Compound  Space group  System  Functional  Remark  Result
gaseous NiI2  -  name: nickel diiodide  ωB97M-V//ωB97X-D3(BJ)  -  Ni 3d share of the extra electron's orbital in the relaxed anion 86 %; I 5p share of the extra electron's orbital in the relaxed anion 13 %; root-mean-square radius of the extra electron's orbital in the relaxed anion 1.3 Å
amorphous SiO2 with 4.1 OH per nm²  -  reaction MoF6 → MoF5* + F* at a full inhibitor layer of (dimethylamino)trimethylsilane (bound by SiMe3(NMe2) + H* → SiC3H9* + C2H7N; 2.8 per nm²), less one molecule per cell,, 1.45 nm² cell, gas at 10 Pa  transition-state theory on HSE06-D3(BJ)//r2SCAN+rVV10  not checked against measurements; an unconfirmed saddle; one patch of a glass that a learned potential made; the slab has a lower form; with estimated vibrations  log10 of the rate constant of the reaction from the adsorbed state in s⁻¹ (400 °C) 6.0
β-Si3N4(0001) with 6.0 NH2 and 6.0 NH per nm²  -  etch step (*N)2(*NH)Si(CF3) + HCl(g) → (*N)2(*NH)SiCl + CHF3(g) (HCl replacing CF3), 1.50 nm² cell  r2SCAN+rVV10  this method missed its lab check on barriers  activation barrier (from the adsorbed state) 2.12 eV; transition-state energy (relative to the separated reactants) 1.89 eV; reverse barrier (from the adsorbed products) 3.47 eV
Ga-Zn-O in the amorphous phase (Ga:Zn at. ratio 2:1)  -  O atom (bonded to 2 Ga and 1 Zn; 2.50 Å from the defect) at an O vacancy holding one H (charge +1; as H on metal; the missing O was bonded to 3 Ga; nearest metals Ga at 1.8 Å, Ga at 2.0 Å, Ga at 2.3 Å, Zn at 3.2 Å and Ga at 3.3 Å)  DFT (r2SCAN)  such values missed their lab check; a learned potential made the glass  quadrupole coupling C_Q of ¹⁷O 5.50 MHz; field-gradient asymmetry η 0.76
cerium-doped ZrO$_{2}$ in the polar Pca2_1 phase, Ce on 6.25% of cation sites  -  film orientation (001), biaxial strain -3%, one Zr$_{30}$Ce$_{2}$O$_{64}$ SQS, switching path: uniform, via tetragonal  DFT (r2SCAN)  the same calculation in r2SCAN+rVV10 missed its lab check; real films switch at far lower fields  intrinsic coercive field from the path's steepest slope (forward) 9.4 MV/cm; intrinsic coercive field from the path's steepest slope (backward) 9.1 MV/cm
PtGa  P2$_{1}$3  -  r2SCAN + Boltzmann transport with electron-phonon scattering  this method missed its lab check  phonon-limited resistivity at 295 K 27.5 μΩ cm; electron mean free path at 295 K, as ρλ over the phonon-limited resistivity 9.48 nm
elementary step SiI$_{3}$OCH(CH$_{3}$)$_{2}$* → SiI$_{2}$OCH(CH$_{3}$)$_{2}$* + I* over the silicon-terminated (021) facet of C49-phase TiSi$_{2}$ (axis convention a < c < b)  -  -  harmonic transition-state theory on r2SCAN+rVV10//rev-vdW-DF2  the same calculation in rev-vdW-DF2 missed its lab check on barriers  log10 of the forward rate constant in s⁻¹ (200 °C) 11.7; log10 of the forward rate constant in s⁻¹ (300 °C) 11.9; log10 of the forward rate constant in s⁻¹ (400 °C) 12.0; log10 of the backward rate constant in s⁻¹ (300 °C, per site at unit coverages) -2.6; log10 of the reaction probability per collision from the gas (300 °C) -0.6
a single Cu adatom on Rh(100)  -  -  RPBE  the same calculation in r2SCAN+rVV10 missed its lab check on barriers  hopping diffusion barrier in the easiest direction 0.534 eV
CH$_{3}$NH$_{2}$ adsorbate on Ru(0001)  -  -  RPBE//rev-vdW-DF2  the same calculation in rev-vdW-DF2 missed its lab check on binding energies  harmonic free energy of adsorption at 10 Pa (200 °C) 0.62 eV; harmonic free energy of adsorption at 10 Pa (300 °C) 0.87 eV; harmonic free energy of adsorption at 10 Pa (400 °C) 1.11 eV
reaction SiHI$_{3}$* → SiHI$_{2}$* + I* on Ru/Si-terminated CsCl-type RuSi(110)  -  -  r2SCAN+rVV10//rev-vdW-DF2  the same calculation in rev-vdW-DF2 missed its lab check; it probably has a faster way to split; DFT didn't follow the whole path  activation barrier from the adsorbed reactant 0.07 eV; energy of the transition state relative to the gas-phase reactant -1.18 eV
Si(110):H (one H per top Si atom) after 0.8 nm⁻² of the H is displaced by Br  -  simulation cell with a 1.25 nm² cross-section parallel to the surface  HSE06//r2SCAN+rVV10  r2SCAN+rVV10 missed its lab check on level shifts  shift of the vacuum level from the unmodified surface (against the potential deep in the slab) 0.18 eV
gas-phase dissociative ionization e⁻ + MoCp(CO) → Mo(CO) + Cp⁺ + 2 e⁻  -  -  PBE0-D3(BJ)//ωB97X-D3(BJ)  not checked against measurements; a ground state's spin is unsure  thermochemical threshold energy at 0 K 12.22 eV
F$_{2}$ adsorbed on fluorinated monoclinic HfO$_{2}$(001) with 7.6 bridging F per nm²  -  coverage 0.95 per nm², reacted: split into 2 × F (on Hf), 1 F-F bond opened  RPBE-D3//r2SCAN+rVV10  not checked against measurements; one of several forms of this termination; the surface is metastable, as it has a lower form; other products may be lower  reactive adsorption energy from the gas (negative if exothermic) -2.57 eV
gas-phase dissociative ionization e⁻ + SeHPh → SePh⁺ + H + 2 e⁻  -  -  r2SCAN-D4//ωB97X-D3(BJ)  not checked against measurements  thermochemical threshold energy at 0 K 11.09 eV
the aqueous oxidation of the Ge-Ge bond of GeH2F-GeH3 (a cluster model of germanium) by H2O2  -  3 further explicit waters, etchant at 1 mol/L, multistep oxidation  ωB97M-V/SMD//B3LYP-D4  this method missed its lab check  Gibbs energy of the reactant complex relative to the separated reactants (25 °C) 25.6 kJ/mol; Gibbs energy of the intermediate relative to the separated reactants (adduct, 25 °C) 71.1 kJ/mol; Gibbs energy of the second transition state relative to the separated reactants (2 Ge-O bonds form, Ge-Ge breaks and O-O breaks, 25 °C) 130.6 kJ/mol; Gibbs energy of the product complex relative to the separated reactants (25 °C) -346.9 kJ/mol
Zn/Si co-substituted wurtzite AlN with cation-site fractions of 25% Zn and 25% Si  -  stress-free, single Al$_{24}$Zn$_{12}$Si$_{12}$N$_{48}$ special quasirandom structure, collective polarization reversal through the hexagonal-BN-like intermediate  DFT (r2SCAN)  not checked against measurements  switching barrier 402.2 meV per formula unit; energy of the reversed state relative to the start, with the dopants left in place 10.5 meV per formula unit; spontaneous polarization (half the charge switched along c) 139.1 μC/cm²